Simulation summary

| Crystal | Symmetry | Case | Theory | Calculated Eg^dir [eV] | observed |
|---|---|---|---|---|---|
| Ge₂NPO | Cc, monoclinic | (001) biaxial strain, ε = +2.4% | HSE06@PBE | 3.264 | - |
| Sn2Pt2S7Se | P3m1 | -2.25% biaxial strain in the (0001) plane | GLLB-SC | 1.898 | - |
| Zn₂Cl₃Br | P-6m2, hexagonal | - | HSE06+D4 | 2.322 | - |
| defect chalcopyrite ZnIn₂Se₄ | - | +2% biaxial (001) strain at constant perpendicular cell length | PBEsol | 0.947 | unstrained ZnIn2Se4 (thiogallate, I-4): smallest direct gap = 1.82 eV (300 K, optical) |
| MgCdTe₂ | P-4m2, tetragonal | +1.2% [001] uniaxial strain | PBE | 1.509 | - |
| Be₂ZnF₆ | C222, orthorhombic | - | PBE+D3(BJ) | 6.031 | - |
| Tl₂CsScF₆ | I4/m, tetragonal | 8 GPa | r2SCAN0 | 5.865 | - |
| CuAu-ordered AlGaAs₂ | - | - | LDA | 1.052 | - |
| InGa₃Se₄ | P3m1, trigonal | - | r2SCAN+D3(BJ) | 0.986 | - |
| Mg₂ZnO₃ | P-3m1, trigonal | -0.5% [0001] uniaxial strain | HSE06 | 5.097 | - |
| FeSi-type OsSi | P2₁3, cubic | - | GW (G0W0 from PBE) | 0.884 | band gap = 0.34 eV (cubic FeSi type, 300 K) |
| NaLiClBr | R3m, rhombohedral | - | PBE | 4.488 | - |
| WMo3S6Se2 | Pm | -1% uniaxial strain along [010] | GW (G0W0 from PBE) | 1.824 | - |
| ScPO₄ | I-4, tetragonal | - | GW (G0W0 from PBE) | 7.359 | - |
| CsPbClI₂ | Pmmm, orthorhombic | - | GW (G0W0 from PBE) | 3.572 | - |
| KSbO₃ | Fd-3m, cubic | - | HSE06 | 3.355 | - |